DFT results

In substituting for Ge in Mg2Co2Ge [P4/mbm] (25% In) was studied in r2SCAN meta-GGA (remark: doubtful), where its spin polarisation in the vicinity of the Fermi level equals -5.28 %, its net μ_spin per cell equals 3.229 μB and its maximum local spin moment equals 0.520 μB.
P substituting for Te (next to 2 V and 1 Zr) in a sheet of ZrV2Te6 (1 in 18) was studied in HSE06 hybrid DFT (remark: doubtful), where its spin polarisation in the vicinity of the Fermi level equals 15.97 % and its net μ_spin per cell equals 7.134 μB.